A N_Si center in beta-Si3N4 (charge +2, Cs symmetry, local vibrational mode: the 3rd highest of 4, mostly of atoms other than the defect's N, in a phonon gap) was studied in r²SCAN (remark: its lab check passed, but had no case like this), where its harmonic frequency ω equals 828 cm^-1 and its harmonic vibrational frequency with the defect's ¹⁴N replaced by ¹⁵N equals 827 cm^-1.
Within GGA-PBEsol, the band of the skeletal bend at N bonded to two C and Hf (mixed with the Hf-N stretch of N bonded to two C and Hf; rock of CH3 bonded to N; one mode per cell) at the reacting site after the step O-H* + HfCp(NMe2)3 → O-Hf(C5H5)(NMe2)2* + HNMe2 on α-cristobalite SiO2(101) with 4.9 single silanols per nm² (1.6 nm² cell) (remark: such values missed their lab check in r2SCAN+rVV10; the product may have lower forms) is found to have a harmonic frequency ω of 462 cm^-1.
The band of the symmetric Si-C stretch of CH3 bonded to Si (mixed with the symmetric Si-O stretch of O bonded to two Si; rock of CH3 bonded to Si; one mode per cell) at the reacting site after the step O-H* + SiMe3(NMe2) → O-SiMe3* + HNMe2 on Si(100)-2×1 saturated with one OH and one H per dimer (OH groups aligned on one side of the row) (A_cell = 1.2 nm²) was studied in r2SCAN+rVV10 (remark: the product may have lower forms), where its harmonic frequency ω equals 652 cm^-1 and its harmonic frequency of the deuterated isotopologue (D replacing H) equals 580 cm^-1.
The band of the O-H stretch of OH bonded to two Al (the higher in wavenumber of 2 such; 7 modes per cell) on hydroxylated α-Al2O3(0001) (15.3 bridging OH/nm²) (A_cell = 1.4 nm²) was studied in r2SCAN+rVV10 (remark: such values missed their lab check in r2SCAN+rVV10), where its harmonic freq. (intensity-weighted avg.) equals 3865 cm^-1, its band position with Morse anharmonic correction equals 3678 cm^-1 and its harmonic frequency of the deuterated isotopologue (D replacing H) equals 2814 cm^-1.